Compound  Symmetry  Functional  Result
RbNa₂Mn₃(P₂O₇)₂Cl  C2/c, no. 15  r2SCAN+U  elastic stiffness constant C46 -3.5 GPa
YCu₂In₅  Immm, no. 71  r2SCAN  elastic stiffness constant C11 112 GPa; elastic stiffness constant C12 47.7 GPa; elastic stiffness constant C13 46.6 GPa; elastic stiffness constant C22 129 GPa; elastic stiffness constant C23 69.1 GPa; elastic stiffness constant C33 95.1 GPa
Mn₂SnF₈  C2/m, no. 12  r2SCAN+U  elastic stiffness constant C46 0.6 GPa
Ba₆RhPd₂Pt  R3, no. 146  r2SCAN  elastic stiffness constant C15 0.7 GPa